Calculated properties

We ran r2SCAN+rVV10 on orthorhombic Cs<sub>2</sub>MgHgCdTe<sub>4</sub> (I222) and found that its elastic shear modulus is 11 GPa and its Young's modulus is 27 GPa.
We ran a fit to the RPA's screening (on r2SCAN's bands) on RbK3Ta4O12 (P4/mmm) and found that its screening wave vector is 1.39 Å⁻¹.
When cubic Pb<sub>3</sub>Zn<sub>3</sub>W<sub>2</sub>O<sub>12</sub> (Ia-3d) (temperature: 300) is calculated with r2SCAN+U, the κ<sub>L</sub> along c at room temperature (r2SCAN+U, phonon BTE) is 1.09 W/m·K.
When trigonal Co<sub>2</sub>NiSi<sub>6</sub> (P-3m1) is calculated with r2SCAN, from the optical spectrum, the free-carrier plasma frequency ω<sub>p</sub> is 5.77 eV.